Calculated properties

| Formula | Space group | Method | Other spins edge below the valence band top [eV] | Other spins edge above the conduction band bottom [eV] |
|---|---|---|---|---|
| LuTiO₃ | #9 | r²SCAN+U | 0.34 | 0.10 |